Computed values

[transition-state theory on rev-vdW-DF2//r2SCAN+rVV10 (no better than guessing on published processes)] pristine Cu(111) against a methylated amorphous SiO2 model of SiOCH bearing 2.8 Si-CH3 and 1.4 OH groups per nm², initial uptake of bis(hexafluoroacetylacetonato)copper with no inhibitor, precursor at 10 Pa (remark: this method missed its lab check on sticking probabilities; first steps on ideal surfaces, not a film's selectivity; one patch of a glass that a learned potential made; the slab may have a lower form; this approach missed its lab check on selectivity; uptake on Cu(111) may be too high): decadic logarithm of the uptake rate ratio r(Cu(111))/r(SiOCH) at 150 °C = 9.4